First-principles data

[r²SCAN] La4N2S3 in Pnnm: mean Bader charge (La) = 1.87 e, mean Bader charge (N) = -1.70 e, mean Bader charge (S) = -1.37 e
[r²SCAN] MnW5Ta6 in Immm: mean Bader charge (Ta) = 0.68 e, mean Bader charge (W) = -0.77 e, mean Bader charge (Mn) = -0.20 e
[r²SCAN] RhCr5 in P4/mmm: mean Bader charge (Cr) = 0.20 e, mean Bader charge (Rh) = -1.01 e
[r2SCAN+rVV10] La3P2S in P-3m1: mean Bader charge (La) = 1.68 e, mean Bader charge (P) = -1.78 e, mean Bader charge (S) = -1.46 e
[r²SCAN] Co30Lu6P19 in P-6: mean Bader charge (Lu) = 1.69 e, mean Bader charge (Co) = 0.09 e, mean Bader charge (P) = -0.68 e
[r2SCAN+rVV10] gallium bismuthide in P4/nmm: mean Bader charge (Ga) = 0.09 e, mean Bader charge (Bi) = -0.09 e
[r²SCAN] Zr5Al in P-62m: mean Bader charge (Zr) = 0.19 e, mean Bader charge (Al) = -0.96 e
[r²SCAN] Ba6Au3Bi in P21/m: mean Bader charge (Ba) = 1.12 e, mean Bader charge (Au) = -1.62 e, mean Bader charge (Bi) = -1.85 e
[r2SCAN+U] Co3O2F4 in P-1: mean Bader charge (Co) = 1.72 e, mean Bader charge (O) = -1.06 e, mean Bader charge (F) = -0.76 e
[r2SCAN+U] UYSi2O8 in I-4m2: mean Bader charge (Y) = 2.32 e, mean Bader charge (U) = 3.03 e, mean Bader charge (Si) = 3.31 e, mean Bader charge (O) = -1.50 e
[r²SCAN] MnCoGe in P-62m: mean Bader charge (Mn) = 0.66 e, mean Bader charge (Co) = -0.45 e, mean Bader charge (Ge) = -0.20 e
[r²SCAN] CoMnZrHf in F-43m: mean Bader charge (Hf) = 1.19 e, mean Bader charge (Zr) = 1.27 e, mean Bader charge (Mn) = -1.16 e, mean Bader charge (Co) = -1.29 e
[r²SCAN] InNiCo2N in P4/mmm: mean Bader charge (Co) = 0.34 e, mean Bader charge (Ni) = 0.20 e, mean Bader charge (In) = 0.43 e, mean Bader charge (N) = -1.31 e
[r²SCAN] Tl2I3O9 in P-1: mean Bader charge (Tl) = 1.07 e, mean Bader charge (I) = 2.69 e, mean Bader charge (O) = -1.14 e
[r2SCAN+rVV10] BiSr4Te3 in Pm-3m: mean Bader charge (Sr) = 1.45 e, mean Bader charge (Bi) = -1.42 e, mean Bader charge (Te) = -1.46 e
[r2SCAN+U] Ra4Cu2Sc2O9 in Fmmm: mean Bader charge (Ra) = 1.57 e, mean Bader charge (Cu) = 0.87 e, mean Bader charge (Sc) = 2.07 e, mean Bader charge (O) = -1.35 e
[r²SCAN] SrRhIrGa2 in I-4m2: mean Bader charge (Sr) = 1.43 e, mean Bader charge (Rh) = -0.70 e, mean Bader charge (Ir) = -1.11 e, mean Bader charge (Ga) = 0.19 e
[r²SCAN] Cu2BaF8 in I422: mean Bader charge (Ba) = 1.79 e, mean Bader charge (Cu) = 1.59 e, mean Bader charge (F) = -0.62 e
[r²SCAN] GaZnRh2 in P4/mmm: mean Bader charge (Rh) = -0.58 e, mean Bader charge (Zn) = 0.47 e, mean Bader charge (Ga) = 0.69 e
[r²SCAN] Ga3Zn2Mg3 in Cmcm: mean Bader charge (Mg) = 1.56 e, mean Bader charge (Zn) = -0.74 e, mean Bader charge (Ga) = -1.06 e
[r2SCAN+rVV10] In4Cu3AgTe8 in P1: mean Bader charge (Ag) = 0.12 e, mean Bader charge (Cu) = 0.22 e, mean Bader charge (In) = 0.80 e, mean Bader charge (Te) = -0.50 e
[r²SCAN] InZn3Sr in I4mm: mean Bader charge (Sr) = 1.38 e, mean Bader charge (Zn) = -0.30 e, mean Bader charge (In) = -0.48 e
[r²SCAN] Sn3Cu2La2 in Cmcm: mean Bader charge (La) = 1.40 e, mean Bader charge (Cu) = -0.27 e, mean Bader charge (Sn) = -0.75 e
[r²SCAN] SnCuLi2 in F-43m: mean Bader charge (Li) = 0.85 e, mean Bader charge (Cu) = -0.68 e, mean Bader charge (Sn) = -1.02 e